Calculated properties

1. hafnium silicate (HfSiO₄) in I4₁/amd, V_Si center, charge -2, spin 1, about C2 symmetry, nucleus: O with 1 Si at 1.62 Å and 2 Hf at 2.25 to 2.27 Å, 2.22 Å from the atom with the most spin, mean of 2 alike: r²SCAN on HSE06 geometries (remark: this charge is never the stable one) CQ(¹⁷O) -3.84 MHz, integrated spin magnetization in the atom's Voronoi volume 0.088 electrons
2. Σ21 (111) twist grain boundary in diamond-cubic Ge: r2SCAN (remark: not checked against measurements) Griffith work of fracture to the crystal's plain, relaxed surfaces 2.07 J/m^2, perfect-crystal cleavage energy for the planes of the boundary 2.60 J/m^2
3. clean W(110) surface, surface W atom (bonded to H and 10 W, and to C and Ga of the adsorbate; 0.1 Å above the adsorbate-free surface's top heavy atom) beside reacted GaMe3 (split into CH3Ga (on W) and 2 × CH3 (on W)), surface concentration Γ = 0.88 nm⁻²: r²SCAN+rVV10 (remark: other products may be lower) d(W–H) 2.22 Å, shortest W–W bond 2.72 Å, upper end of the W–W bond-length range 3.20 Å, W–C bond length to the adsorbate 2.46 Å, W–Ga bond length to the adsorbate 3.06 Å
4. AlN(000-1)-(2×2)-Al_ad, clean surface, reaction SiH4(g) → SiH3* + H* (dissociative adsorption; SiH3 goes to the Al adatom and H to the N rest atom) at an adatom and the nearest rest atom (bare Al and bare N), A = 1.00 nm² per surface cell: r²SCAN+rVV10 (remark: not checked against measurements) binding energy before reaction (negative if bound) -0.66 eV, energy change on going from the separated reactants to the product -2.61 eV, best-site reaction energy, separated reactants to product (best of the sites found) -3.06 eV
5. Ru(Me-amd)2 adsorbed on Al-terminated RuAl(100), Me-amd: N,N'-dimethylacetamidinate: RPBE//rev-vdW-DF2 (remark: the same calculation in rev-vdW-DF2 missed its lab check) ΔE_form (ref. Ru(s), CH₄(g), NH₃(g), H₂(g)) 10.43 eV
6. gas-phase dissociative ionization e⁻ + Se(OH)(OMe) → Se(OMe)⁺ + OH + 2 e⁻: CCSD(T)//ωB97X-D3(BJ) (remark: not checked against measurements) 0 K thermochemical limit for the reaction 11.64 eV
7. Hf₀.₅Zr₀.₅O₂ (polar orthorhombic Pca2₁) doped with Y on 6.25% of the cation sublattice and charge-balanced by vacancies on 1.56% of O sites, (111) epitaxial film, biaxial strain of +3%, alloy modelled by one Hf₁₅Zr₁₅Y₂O₆₃ SQS, spatially uniform switching by oxygen transit through the metal planes, via Pbcm: PBEsol (remark: not checked against measurements) barrier height for polarization switching 169.1 meV per formula unit, relative energy of the reversed state (initial state = 0, dopants not redistributed) -5.9 meV per formula unit, c-axis spontaneous polarization, half the polarization change on switching 74.0 μC/cm2
8. interstitial O₂ in amorphous InGaZnO_x (In:Ga:Zn = 1:3:6), charge -1, as a superoxide ion, with O bonded to Ga at 2.20 Å, In at 2.51 Å, and O bonded to Ga at 2.10 Å, In at 2.62 Å: r2SCAN (remark: a learned potential made the glass) O–O bond length 1.338 Å, highest harmonic frequency from a partial Hessian of the defect atoms only 1150 cm⁻¹, avg. Bader charge per atom of that O -0.42 e
9. alpha-alumina in R-3c, Hᵢ-C_O, charge +1, atom: Al with 5 O at 1.83 to 2.01 Å, 1 H at 1.89 Å and 1 C at 2.10 Å, 1.9 Å from the defect: PBEsol ΔSCF on r²SCAN geometries (remark: such values missed their lab check, which had only other elements) ΔBE(Al 2p) vs. defect-free bulk 0.11 eV
10. reaction NH3* + Br* → NH2* + HBr* on Si-terminated ZrSi2(021) (axes c < a < b): RPBE//rev-vdW-DF2 (remark: not checked against measurements) reaction energy with each species adsorbed separately 0.97 eV
11. reaction IrH(CO)4(g) → Ir(s) + 4 CO(g) + 1/2 H2(g): CCSD(T) with measured sublimation enthalpies change in enthalpy on reaction, ΔH, at 298 K 1.64 eV
12. gas-phase reaction HfCpCl3 + Si(NH2)(OSiH3)3 → Hf(NH2)CpCl2 + SiCl(OSiH3)3, second reactant: a molecular model of an amino group on oxide; surface modeled: silicon oxynitride: ωB97M-V//ωB97X-D3(BJ) (remark: not checked against measurements) ΔH of reaction at 298 K 54.3 kJ/mol, molar Gibbs energy change on reaction at 100 °C and a pressure of 1 bar 54.1 kJ/mol, molar Gibbs energy change on reaction at 200 °C and a pressure of 1 bar 54.3 kJ/mol, molar Gibbs energy change on reaction at 300 °C and a pressure of 1 bar 54.6 kJ/mol, molar Gibbs energy change on reaction at 400 °C and a pressure of 1 bar 54.9 kJ/mol
13. monoclinic hafnium oxide, N_O center, charge 0, spin 1/2, on the O site with 3 Hf at a mean 2.08 Å, about C1 symmetry, nucleus: O with 4 Hf at 2.14 to 2.26 Å, 2.95 Å from the atom with the most spin: DD-PBE0 on HSE06 geometries (remark: this charge is never the stable one) isotropic ¹⁷O hyperfine constant A_iso -5.15 MHz, ¹⁷O anisotropic HFCC A_aniso (A∥ = A_iso + 2A_aniso) -2.58 MHz, CQ(¹⁷O) -0.69 MHz, integrated spin magnetization in the atom's Voronoi volume 0.015 electrons
14. gas-phase reaction Mg(acac)2(NMe3) → Mg(acac)2 + NMe3, acac: acetylacetonato: a collision-limit estimate on PBE0-D3(BJ) (remark: not checked against measurements; at the collision or kT/h limit) log10 of the upper limit to the high-pressure-limit rate constant (s⁻¹) at 400 °C 13.1
15. hydrogenated a-Si containing 10 atomic percent hydrogen (represented by H₁₂Si₁₀₈), one triplet O2 molecule: transition-state theory on r²SCAN on r²SCAN+rVV10 geometries (remark: not checked against measurements; a learned potential made the glass; the search can miss sites where the gas takes an electron or reacts; for the intact gas, which may also react with the glass; may be too low, as a cell with no path isn't counted; uncertain by an order of magnitude or more; a real film may be far more permeable; in some cells the gas reacts beyond the saddle, or another electronic state may be lower) log10 of the permeability in mol/(m s Pa) (dilute gas, 25 °C, median from one cell) -40.2, log10 of the permeability in mol/(m s Pa) (dilute gas, 200 °C, median from one cell) -31.0, log10 of the permeability in mol/(m s Pa) (dilute gas, 400 °C, median from one cell) -26.2
16. Ru(C2H5)(CO) adsorbed on Ru(10-15): r²SCAN+rVV10//rev-vdW-DF2 (remark: the same calculation in rev-vdW-DF2 missed its lab check) ΔE_form (ref. Ru(s), CH₄(g), H₂O(g), H₂(g)) 1.72 eV
17. aqueous conversion of [Si(C3H2O4)(OH)4]²⁻ (trigonal bipyramidal, singlet, ligand bound by 1 carboxyl O) to [SiO(C3H2O4)(OH)2]²⁻ (tetrahedral, singlet, ligand bound by 1 carboxyl O), balanced by liquid water; ligand, in any protonation state: malonate: PBE0-D3(BJ)/SMD//B3LYP-D4 with no outer waters (remark: not checked against measurements) change in standard Gibbs free energy at 25 °C 22.7 kJ/mol
18. gas-phase reaction HF + Si(CH3)(OSiH3)3 → CH4 + SiF(OSiH3)3, second reactant: a molecular model of a methyl; surface modeled: a low-k organosilicate: CCSD(T)//ωB97X-D3(BJ) (remark: not checked against measurements) ΔH of reaction at 298 K -147.4 kJ/mol
19. an isolated pair of neutral Ti and Ta atoms, lowest electronic state found: scalar-relativistic r²SCAN energy gap between the two lowest electronic configurations found at 1.8 Å 0.39 eV, energy gap between the two lowest electronic configurations found at 2 Å 0.07 eV
20. hydroxylated (101) surface of α-cristobalite SiO₂, 4.9 OH nm⁻², all single silanols, reaction O-H* + Hf(NEtMe)4 → O-Hf(NEtMe)3* + HNEtMe (first ligand exchange), A = 1.63 nm² per surface cell: RPBE//r²SCAN+rVV10 (remark: not checked against measurements; other bonds change too) net reaction energy including product desorption, from separated reactants to separated products -1.15 eV, energy change from separated reactants to products still adsorbed on the surface -0.60 eV, desorption energy of the gaseous product -0.55 eV
21. gas-phase dissociative ionization e⁻ + Ru(CO)2(CNMe) → Ru(CO)(CNMe) + CO⁺ + 2 e⁻, CNMe: methyl isocyanide: r²SCAN-D4//ωB97X-D3(BJ) (remark: not checked against measurements; a ground state's spin is unsure) 0 K thermochemical limit for the reaction 15.84 eV
22. gas-phase dissociative electron attachment e⁻ + SnCl2(NEt2) → SnCl2 + NEt2⁻: ωB97M-V//ωB97X-D3(BJ) (remark: not checked against measurements) 0 K thermochemical limit for the reaction 0.39 eV
23. the gas-phase dissociative ionization e⁻ + SiH3(NMe2) → SiH3⁺ + NMe2 + 2 e⁻: ωB97M-V//ωB97X-D3(BJ) (remark: not checked against measurements) 0 K thermochemical limit for the reaction 11.81 eV
24. the gas-phase dissociative ionization e⁻ + In(NH2)2 → In(NH2)⁺ + NH2 + 2 e⁻: ωB97M-V//ωB97X-D3(BJ) (remark: not checked against measurements) 0 K thermochemical limit for the reaction 9.11 eV
25. clean α-MoO₃(010), ligand transfer O* + BBr3 → O-BBr2* + Br*, which hands Br to a top Mo atom (originally bonded to 6 O), surface area of 1.29 nm² per cell: rev-vdW-DF2//r²SCAN+rVV10 (remark: not checked against measurements; a higher saddle may lie on the way; its electronic state is in doubt; the slab may be too thin) barrier height measured from the adsorbed state 0.51 eV, effective barrier, defined as the largest rise from any state to a later state 0.51 eV
26. amorphous Ga-Zn mixed oxide with a molar Ga-to-Zn ratio of 1:2, Zn atom (neighbours O at 1.91, 1.99, 1.99 and 2.03 Å; nearest metal Zn at 2.78 Å; 2.46 Å from the defect) at interstitial H (charge +1; as a hydroxyl; nearest metals Zn at 2.5 Å, Zn at 2.5 Å, Zn at 2.5 Å, Zn at 2.9 Å and Ga at 2.9 Å): r2SCAN (remark: not checked against measurements; a learned potential made the glass; without the cell's charged background, about 0.2 eV higher per unit of positive charge; with the core hole its sign may differ) initial-state contribution to the Zn 1s binding energy shift from the average over Zn atoms in the defect-free film 0.75 eV, Zn 1s binding energy shift without final-state effects, relative to the same atom in the absence of the defect 0.38 eV
27. 4H-silicon carbide, Al_C center, 4H phase, 1×10²⁰ cm⁻³ defects on C h sites, charge state -1, without free-carrier scattering: HSE06 (partly with r²SCAN force constants) + T-matrix and Boltzmann transport (remark: the same calculation in r2SCAN missed its lab check on dopants that give free carriers; the defect's scattering is probably a little low; from a small supercell, whose images affect the defect strongly) mean phonon-defect scattering rate at 2 THz (force-constant perturbation only) 0.29 ns⁻¹, mean phonon-defect scattering rate at 3 THz (force-constant perturbation only) 1.6 ns⁻¹, mean phonon-defect scattering rate at 4 THz (force-constant perturbation only) 5.7 ns⁻¹, mean phonon-defect scattering rate at 6 THz (force-constant perturbation only) 86 ns⁻¹, mean phonon-defect scattering rate at 8 THz (force-constant perturbation only) 200 ns⁻¹, mean phonon-defect scattering rate at 12 THz (force-constant perturbation only) 130 ns⁻¹
28. N_int inside the layer in free-standing MoSi₂N₄ monolayer: dielectric-dependent range-separated hybrid r²SCAN q_max (stable charge states) 1 e, lower limit of the stable charge-state range -1 e
29. one Br atom on free-standing graphene with a six-atom hole (one ring) whose 6 rim atoms are replaced by N, at the transition state for passing through: r²SCAN+rVV10 (remark: within the noise) max. harmonic vib. freq. of the guest (frozen host) 88 cm⁻¹, 2nd highest guest harmonic frequency in the rigid-sheet approximation 60 cm⁻¹, harmonic wavenumber of the guest with the sheet held still (3rd highest mode, negative if imaginary) -28 cm-1
30. clean Mo(110) surface, inhibitor layer of phenylphosphonic acid (bound by PhPO3H2 → PC6H6O3* + ½ H2), lateral cell area 1.54 nm², 0.7 molecules per square nanometre: r²SCAN+rVV10 electron work function 4.11 eV
31. La on Zr's site in a stack of orthorhombic Hf0.5Zr0.5O2 between TiN(111) electrodes with 5.6 more O per nm², 5.2 Å from the electrode's outer plane at interface 1, in the orthorhombic Hf0.5Zr0.5O2, at a site bonded to 7 O, 6.3×10¹³ per cm²: LAK (remark: one site in one model; not checked against measurements) defect formation energy with EF fixed at the electrode's Fermi level and bulk dhcp La and hcp Zr as reservoirs -0.32 eV
32. Mo₃Al in Pm-3n, freestanding (100) thin film (t = 0.93 nm), 7 atomic layers thick, with two Al/Mo-terminated surfaces: RPBE on rescaled r²SCAN geometries (remark: this method missed its lab check on elements' work functions) work function Φ 4.52 eV